At the B2GP-PLYP-D3(BJ)//ωB97X-D3(BJ) level, gaseous Fe(cod)⁻ (quartet, anion of: (1,5-cyclooctadiene)iron) (remark: the doublet is spin-contaminated, so the true gap may differ much; a ground state's spin is unsure; more diffuse functions might bind the anion more) shows an electronic energy difference E(doublet) − E(quartet) of 0.09 eV.